First-principles data

When Sc2Ni2SnTe [P-4m2] is calculated with r2SCAN+rVV10, the density is 6.74 g/cm³, the energy above competing phases is 11 meV/atom and the cohesive energy is 4.92 eV/atom.

We ran r2SCAN on Ti₂B₂C [R3̄m] and found that its density is 4.68 g/cm³, its energy above competing phases is 9 meV/atom, its cohesive energy is 6.93 eV/atom and its states at Fermi level is 0.10 per eV per atom.

When AlGeO₂N [Cc] is calculated with r2SCAN, the density is 5.21 g/cm³, the energy above competing phases is 215 meV/atom and the cohesive energy is 5.36 eV/atom.

We ran r2SCAN+rVV10 on Bi₂Ca [Cmcm] and found that its density is 8.29 g/cm³, its energy above competing phases is -14 meV/atom, its cohesive energy is 3.07 eV/atom and its states at Fermi level is 0.29 per eV per atom.

We ran r2SCAN+rVV10 on HgBS [R3̄m] and found that its density is 7.71 g/cm³, its energy above competing phases is 47 meV/atom, its cohesive energy is 3.65 eV/atom and its states at Fermi level is 0.14 per eV per atom.

In the lab, Sc2S3 (Fddd) shows a cohesive energy of 5.71 eV per atom (heats of formation). In the lab, Sc2S3 (Sc2S3 type, orthorhombic, Fddd) shows a density of 2.89 g/cm³ (298 K). We ran r2SCAN on scandium(III) sulfide (Sc₂S₃) [C2/m] and found that its density is 2.87 g/cm³, its energy above competing phases is 49 meV/atom and its cohesive energy is 5.53 eV/atom.

We ran r2SCAN on cadmium orthovanadate (Cd₃V₂O₈) [P2₁/c] and found that its density is 5.03 g/cm³, its energy above competing phases is 22 meV/atom and its cohesive energy is 4.72 eV/atom.

When AlLiSi₇As₂ [P3̄m1] is calculated with r2SCAN, the density is 2.76 g/cm³, the energy above competing phases is 60 meV/atom, the cohesive energy is 4.14 eV/atom and the states at Fermi level is 0.14 per eV per atom.

We ran r2SCAN+rVV10 on Zn4Sb3Te [I-42m] and found that its density is 5.72 g/cm³, its energy above competing phases is 159 meV/atom, its cohesive energy is 2.22 eV/atom and its states at Fermi level is 0.51 per eV per atom.

We ran r2SCAN on TaBi₂YBa₄O₁₂ [Cm] and found that its density is 7.51 g/cm³, its energy above competing phases is 9 meV/atom and its cohesive energy is 5.67 eV/atom.

When Cu4CdZnSn2S8 [P-42m] is calculated with r2SCAN, the density is 4.69 g/cm³, the energy above competing phases is 10 meV/atom and the cohesive energy is 3.56 eV/atom.

We ran r2SCAN on Al₃Re₅ [P4/mmm] and found that its density is 14.76 g/cm³, its energy above competing phases is 113 meV/atom, its cohesive energy is 6.27 eV/atom and its states at Fermi level is 0.71 per eV per atom.